Formula; Symmetry; Method; Result
Mg10InPb; P-62m; PET-OMat-S (machine-learned potential); "GH 11.66 GPa; Hill Young's modulus EH 31.38 GPa; C11 51.08 GPa; C12 26.89 GPa; C13 25.18 GPa; C33 49.23 GPa"
Ni5CuSn6; P-3m1; DFT (LDA); E_form -0.29 eV/atom